Relaxed structures from a DFT study of SiH3 adsorbed on Si-terminated NbSi2(10-12) precovered with 16.9 Nb per nm²

They can include metastable forms and reference structures, such as a clean host or a free molecule. Learned potentials proposed many of the starting structures, and made any amorphous part.

A slab (H3Nb53Si61), relaxed in rev-vdW-DF2 with the first 45 atoms held:
117
Lattice="14.3393 0 0 -4.658 10.7008 0 0 0 27.5" pbc="T T F"
Si 10.837 1.617 6
Si 6.56 2.243 6.037
Si -0.275 5.184 6
Si 9.787 5.81 6.037
Si 2.952 8.751 6
Si -1.325 9.377 6.037
Si 13.782 0.504 6.487
Si 2.67 4.071 6.487
Si 5.897 7.638 6.487
Nb 8.364 0.541 6.881
Si 4.105 1.081 6.863
Nb 11.592 4.108 6.881
Si 7.332 4.648 6.863
Nb 0.479 7.674 6.881
Si 10.559 8.215 6.863
Nb 0.284 2.986 7.313
Nb 3.511 6.553 7.313
Nb 6.738 10.12 7.313
Nb 1.702 0.082 7.744
Nb 4.929 3.648 7.744
Nb 8.156 7.215 7.744
Si 9.119 3.031 7.763
Si -1.993 6.598 7.763
Si 1.234 10.165 7.763
Si 12.238 1.901 8.138
Si 1.126 5.468 8.138
Si 4.353 9.035 8.138
Si 6.803 2.023 8.588
Si 2.526 2.649 8.626
Si 10.03 5.59 8.588
Si 5.753 6.216 8.626
Si -1.082 9.157 8.588
Si 8.981 9.783 8.626
Si 9.748 0.911 9.076
Si -1.364 4.478 9.076
Si 1.863 8.045 9.076
Nb 4.331 0.947 9.47
Si 0.071 1.487 9.451
Nb 7.558 4.514 9.47
Si 3.298 5.054 9.451
Nb 10.785 8.081 9.47
Si 6.525 8.621 9.451
Nb 10.589 3.393 9.901
Nb -0.523 6.96 9.901
Nb 2.704 10.526 9.901
Si -2.811 10.552 10.341
Nb 12.008 0.473 10.355
Si 5.076 3.434 10.355
Nb 0.898 4.044 10.356
Si 8.3 6.998 10.359
Nb 4.123 7.603 10.369
Si 8.204 2.307 10.693
Si 11.42 5.876 10.711
Si 0.304 9.44 10.694
Si 2.773 2.428 11.214
Si 12.851 3.024 11.175
Si 6.008 5.984 11.224
Si 1.732 6.571 11.19
Si 9.22 9.531 11.215
Si 4.972 10.137 11.199
Si 5.715 1.272 11.636
Si 8.973 4.823 11.625
Si -2.186 8.386 11.661
Si 10.332 1.934 12.041
Si -0.769 5.492 12.026
Si 2.434 9.073 12.028
Nb 0.299 1.351 12.075
Nb 3.535 4.921 12.114
Nb 6.768 8.482 12.153
Nb 3.357 0.176 12.421
Nb 6.618 3.74 12.432
Nb 9.795 7.285 12.49
Nb 7.986 0.844 12.791
Nb 11.261 4.388 12.815
Nb 0.098 7.993 12.803
Si 12.175 0.33 12.949
Si 0.989 3.824 13.001
Si 4.23 7.438 12.981
Si 3.756 2.735 13.544
Si 7.098 6.302 13.547
Si -4.067 9.881 13.461
Si 13.015 2.87 13.847
Si 1.779 6.407 13.757
Si 4.985 9.981 13.799
Nb 5.68 1.228 14.299
Nb 8.973 4.748 14.282
Nb -2.222 8.361 14.341
Nb 10.462 1.855 14.579
Nb -0.664 5.454 14.57
Nb 2.512 9.031 14.564
Si 7.745 2.632 14.669
Si 11.003 6.177 14.7
Si -0.196 9.795 14.687
Nb 5.467 4.383 14.84
Nb 2.238 0.862 14.867
Nb 8.881 7.887 15.001
Nb 13.61 0.771 15.105
Nb 2.331 4.32 15.136
Nb 5.668 7.856 15.067
Nb 6.964 10.019 15.371
Nb 3.614 6.483 15.527
Nb 8.303 0.455 15.968
Nb 0.369 2.947 15.978
Nb 11.596 3.988 15.965
Nb 0.541 7.631 15.95
Nb 7.274 5.638 16.28
Nb 3.935 2.203 16.412
Nb 9.126 3.192 16.803
Nb -1.848 6.675 16.754
Nb -1.688 9.423 16.838
Nb 1.104 10.405 16.777
Nb 6.466 2.572 16.911
Nb 9.691 6.002 16.953
Si 1.704 1.093 17.322
H 0.594 2.116 17.884
H 2.962 1.842 18.095
H -2.953 10.568 18.313

A slab (H3Nb53Si61), relaxed in rev-vdW-DF2 with the first 45 atoms held:
117
Lattice="14.3393 0 0 -4.658 10.7008 0 0 0 27.5" pbc="T T F"
Si 10.837 1.617 6
Si 6.56 2.243 6.037
Si -0.275 5.184 6
Si 9.787 5.81 6.037
Si 2.952 8.751 6
Si -1.325 9.377 6.037
Si 13.782 0.504 6.487
Si 2.67 4.071 6.487
Si 5.897 7.638 6.487
Nb 8.364 0.541 6.881
Si 4.105 1.081 6.863
Nb 11.592 4.108 6.881
Si 7.332 4.648 6.863
Nb 0.479 7.674 6.881
Si 10.559 8.215 6.863
Nb 0.284 2.986 7.313
Nb 3.511 6.553 7.313
Nb 6.738 10.12 7.313
Nb 1.702 0.082 7.744
Nb 4.929 3.648 7.744
Nb 8.156 7.215 7.744
Si 9.119 3.031 7.763
Si -1.993 6.598 7.763
Si 1.234 10.165 7.763
Si 12.238 1.901 8.138
Si 1.126 5.468 8.138
Si 4.353 9.035 8.138
Si 6.803 2.023 8.588
Si 2.526 2.649 8.626
Si 10.03 5.59 8.588
Si 5.753 6.216 8.626
Si -1.082 9.157 8.588
Si 8.981 9.783 8.626
Si 9.748 0.911 9.076
Si -1.364 4.478 9.076
Si 1.863 8.045 9.076
Nb 4.331 0.947 9.47
Si 0.071 1.487 9.451
Nb 7.558 4.514 9.47
Si 3.298 5.054 9.451
Nb 10.785 8.081 9.47
Si 6.525 8.621 9.451
Nb 10.589 3.393 9.901
Nb -0.523 6.96 9.901
Nb 2.704 10.526 9.901
Si -2.816 10.552 10.348
Nb 12.008 0.473 10.358
Si 5.078 3.435 10.353
Nb 0.898 4.039 10.363
Si 8.3 6.997 10.363
Nb 4.121 7.6 10.37
Si 8.205 2.308 10.687
Si 11.416 5.879 10.703
Si 0.311 9.44 10.687
Si 2.774 2.42 11.2
Si 12.851 3.02 11.183
Si 6.007 5.977 11.227
Si 1.732 6.578 11.198
Si 9.218 9.525 11.209
Si 4.971 10.134 11.197
Si 5.724 1.267 11.625
Si 8.961 4.822 11.624
Si -2.189 8.381 11.656
Si 10.331 1.935 12.03
Si -0.786 5.515 12.036
Si 2.439 9.085 12.037
Nb 0.292 1.336 12.096
Nb 3.53 4.908 12.117
Nb 6.76 8.472 12.157
Nb 3.362 0.181 12.418
Nb 6.615 3.728 12.44
Nb 9.789 7.281 12.497
Nb 8.001 0.858 12.792
Nb 11.246 4.403 12.802
Nb 0.097 8.014 12.807
Si 12.153 0.321 12.951
Si 0.984 3.854 12.988
Si 4.228 7.439 12.981
Si 3.817 2.715 13.507
Si -4.139 9.819 13.465
Si 7.096 6.294 13.558
Si 12.94 2.847 13.815
Si 1.762 6.399 13.766
Si 4.985 9.968 13.792
Nb 5.715 1.187 14.293
Nb 8.966 4.733 14.281
Nb -2.217 8.36 14.324
Nb 10.436 1.86 14.568
Nb -0.679 5.408 14.574
Nb 2.532 9.039 14.578
Nb 2.159 0.877 14.743
Si 7.735 2.629 14.705
Si 10.989 6.174 14.714
Si -0.222 9.81 14.732
Nb 5.494 4.332 14.866
Nb 13.577 0.748 15.096
Nb 2.391 4.285 15.088
Nb 5.672 7.845 15.074
Nb 8.892 7.875 15.051
Nb 6.94 10.009 15.387
Nb 3.634 6.473 15.509
Nb 0.387 2.921 15.715
Nb 0.529 7.593 15.91
Nb 8.327 0.453 15.977
Nb 11.594 3.981 15.968
Nb 3.96 2.05 16.262
Nb 7.274 5.607 16.294
Nb 9.152 3.168 16.805
Nb -1.944 6.824 16.807
Nb -1.787 9.575 16.812
Nb 1.11 10.336 16.85
Nb 6.404 2.459 16.936
Nb 9.654 5.937 16.993
H 1.267 8.314 17.63
H -0.462 9.822 18.253
Si -0.292 8.071 18.388
H 0.321 8.137 19.759

A slab (H3Nb53Si61), relaxed in rev-vdW-DF2 with the first 45 atoms held:
117
Lattice="14.3393 0 0 -4.658 10.7008 0 0 0 27.5" pbc="T T F"
Si 10.837 1.617 6
Si 6.56 2.243 6.037
Si -0.275 5.184 6
Si 9.787 5.81 6.037
Si 2.952 8.751 6
Si -1.325 9.377 6.037
Si 13.782 0.504 6.487
Si 2.67 4.071 6.487
Si 5.897 7.638 6.487
Nb 8.364 0.541 6.881
Si 4.105 1.081 6.863
Nb 11.592 4.108 6.881
Si 7.332 4.648 6.863
Nb 0.479 7.674 6.881
Si 10.559 8.215 6.863
Nb 0.284 2.986 7.313
Nb 3.511 6.553 7.313
Nb 6.738 10.12 7.313
Nb 1.702 0.082 7.744
Nb 4.929 3.648 7.744
Nb 8.156 7.215 7.744
Si 9.119 3.031 7.763
Si -1.993 6.598 7.763
Si 1.234 10.165 7.763
Si 12.238 1.901 8.138
Si 1.126 5.468 8.138
Si 4.353 9.035 8.138
Si 6.803 2.023 8.588
Si 2.526 2.649 8.626
Si 10.03 5.59 8.588
Si 5.753 6.216 8.626
Si -1.082 9.157 8.588
Si 8.981 9.783 8.626
Si 9.748 0.911 9.076
Si -1.364 4.478 9.076
Si 1.863 8.045 9.076
Nb 4.331 0.947 9.47
Si 0.071 1.487 9.451
Nb 7.558 4.514 9.47
Si 3.298 5.054 9.451
Nb 10.785 8.081 9.47
Si 6.525 8.621 9.451
Nb 10.589 3.393 9.901
Nb -0.523 6.96 9.901
Nb 2.704 10.526 9.901
Si 5.083 3.44 10.348
Nb 0.9 4.05 10.349
Si -2.814 10.546 10.334
Nb 12.005 0.47 10.359
Si 8.302 6.994 10.366
Nb 4.121 7.605 10.37
Si 8.208 2.315 10.689
Si 11.42 5.875 10.726
Si 0.306 9.432 10.691
Si 2.765 2.429 11.202
Si 12.854 3.027 11.174
Si 6.013 5.988 11.23
Si 1.725 6.574 11.194
Si 9.204 9.519 11.207
Si 4.972 10.139 11.205
Si 5.716 1.278 11.62
Si 8.981 4.816 11.63
Si -2.191 8.378 11.669
Si 10.338 1.926 12.04
Si -0.756 5.477 12.025
Si 2.424 9.078 12.029
Nb 0.304 1.355 12.065
Nb 3.54 4.931 12.101
Nb 6.766 8.486 12.168
Nb 3.365 0.174 12.387
Nb 6.61 3.735 12.443
Nb 9.789 7.284 12.511
Nb 7.981 0.862 12.782
Nb 11.28 4.367 12.829
Nb 0.086 7.997 12.814
Si 12.206 0.348 12.974
Si 0.993 3.765 13.015
Si 4.226 7.448 12.978
Si -4.061 9.873 13.406
Si 3.813 2.762 13.491
Si 7.109 6.306 13.571
Si 1.765 6.393 13.757
Si 4.944 9.984 13.795
Si 13.072 2.854 13.92
Nb 5.704 1.234 14.289
Nb 8.979 4.73 14.277
Nb -2.231 8.389 14.368
Nb 10.441 1.847 14.582
Nb -0.665 5.461 14.575
Nb 2.49 9.022 14.567
Nb 2.216 0.952 14.736
Si 7.749 2.632 14.701
Si 10.995 6.186 14.698
Si -0.21 9.833 14.696
Nb 5.484 4.372 14.872
Nb 2.365 4.302 15.118
Nb 5.641 7.864 15.077
Nb 8.86 7.875 15.076
Nb 13.746 0.735 15.171
Nb 6.966 10.017 15.319
Nb 3.611 6.49 15.513
Nb 8.297 0.438 15.961
Nb 11.601 3.99 15.963
Nb 0.498 7.638 15.951
Nb 0.362 3.087 16.121
H 8.73 9.654 16.154
Nb 3.99 2.048 16.279
Nb 7.265 5.613 16.303
Nb 9.152 3.172 16.82
Nb -1.876 6.694 16.751
Nb 1.097 10.376 16.819
Nb -1.648 9.57 16.852
Nb 6.467 2.53 16.952
Nb 9.679 5.956 16.964
Si 1.344 0.94 17.114
H 0.879 2.26 17.942
H -2.964 10.595 18.259
